Calculated properties

According to rev-vdW-DF2, the reaction Rh(EtCp)(chd)* + O* → Rh(EtCp)* + cyclo[CH(O)CHCH2CH2CHCH]* on Rh(211) precovered with 7.9 O per nm² (1.78 nm² cell, chd: 1,3-cyclohexadiene) (remark: the barrier may be too high, as the path starts above the reactants' lowest state; the layer rearranges into a higher form than its reference, and a lower one may exist; the barrier may be too low, as DFT didn't follow the whole path; DFT didn't follow the whole path) has a r(Rh···C) of the scissile bond in the transition structure of 2.08 Å, a carbon-oxygen distance in the activated complex (bond being formed) of 2.13 Å, a magnitude of the imaginary vibrational wavenumber at the saddle point, slab kept rigid of 174 1/cm, a net charge on the adsorbate at the saddle point (Bader partitioning) of -0.20 e and a zero-point energy contribution to the forward activation barrier of -0.10 eV.